First-principles data

Crystal	Symmetry	Functional	Enthalpy of formation [eV per atom]	experimental value
Cr5B3	I4/mcm	HSE06+D3	0.0	formation enthalpy = -248.9 kJ/mol (tetragonal, 298 K)